Calculated properties

* SiP2O7 (space group P21/c), neutral O vacancy (site 3 of 4), 40-atom cell: HSE06 (remark: doubtful: the result may have an error that comes from the set-up or the analysis) mean outward shift of the defect site's first shell of neighbours -0.124 Å